Computed values

Within rVV10, Sb<sub>4</sub>Se<sub>4</sub>Br<sub>3</sub>Cl (P3m1) is found to have a mean electron mass of 0.35 electron masses.
Within revTPSS, Mg<sub>4</sub>Cd<sub>2</sub>Te<sub>5</sub>Se (P1) is found to have a mean electron mass of 0.17 electron masses.
Within r²SCAN, Hf<sub>2</sub>Sn<sub>3</sub>S<sub>10</sub> (P-3m1) is found to have a mean electron mass of 0.54 electron masses.
Al8AsN7 (F-43m) was studied in SCAN+rVV10 (remark: doubtful: the gap is so narrow that the bands may be inverted), where its mean electron mass equals 0.28 electron masses.
SnZnS<sub>2</sub> (R3m) was studied in r2SCAN+rVV10, where its mean electron mass equals 0.49 electron masses.
SnSiSe<sub>3</sub> (R-3) was studied in AM05, where its mean electron mass equals 0.21 electron masses.
BaZnOTe (P3m1) was studied in r2SCAN+rVV10, where its mean electron mass equals 0.18 electron masses.
BaAgBr3 (C2/m) was studied in GGA-PBEsol, where its mean electron mass equals 0.31 electron masses.
Within vdW-DF-C09, ScGaAlN<sub>3</sub> (I4mm) (remark: doubtful) is found to have a mean electron mass of 0.26 electron masses.
Mg<sub>2</sub>In<sub>2</sub>IBr<sub>3</sub>Cl<sub>2</sub> (Fmmm) was studied in BEEF-vdW (remark: doubtful), where its mean electron mass equals 0.32 electron masses.
Within r²SCAN, YNaSTe (Cmmm) is found to have a mean electron mass of 0.38 electron masses.
Within HSE, Ga<sub>2</sub>Al<sub>5</sub>P<sub>4</sub>As<sub>3</sub> (R3m) is found to have a mean electron mass of 0.34 electron masses.
HfPt3S6Se2 (P3m1) was studied in r2SCAN+D3(BJ), where its mean electron mass equals 0.63 electron masses.
Na<sub>2</sub>TiSe<sub>3</sub> (Imm2) was studied in GGA-PBEsol (remark: doubtful), where its mean electron mass equals 2.12 electron masses.
Within WC, Rb<sub>2</sub>AgTlI<sub>4</sub> (P2/m) is found to have a mean electron mass of 0.60 electron masses.
Cs4BeSb2 (R-3m) was studied in BEEF-vdW, where its mean electron mass equals 0.29 electron masses.
CrP2 (P-6m2) was studied in MS2 (remark: doubtful: the gap is so narrow that the bands may be inverted), where its mean electron mass equals 0.62 electron masses.
Within r²SCAN, Al<sub>3</sub>InSi<sub>2</sub>O<sub>10</sub> (Pnn2) is found to have a mean electron mass of 0.42 electron masses.
Within vdW-DF-cx, ZnSiN<sub>2</sub> (R3m) is found to have a mean electron mass of 0.22 electron masses.
BeHgZn2Te4 (I-4) was studied in GGA-PBEsol, where its mean electron mass equals 0.09 electron masses.
RbNa<sub>2</sub>TeH (P4/mmm) was studied in GGA-PBEsol, where its mean electron mass equals 0.41 electron masses.
Within DFT-LDA, TiSi<sub>5</sub>C<sub>6</sub> (P3m1) is found to have a mean electron mass of 1.16 electron masses.
Within MS0, ZrTiS<sub>4</sub>Br<sub>3</sub>Cl (P1) (remark: doubtful) is found to have a mean electron mass of 3.16 electron masses.
InAl<sub>2</sub>GaO<sub>6</sub> (Cm) was studied in DFT-LDA, where its mean electron mass equals 0.30 electron masses.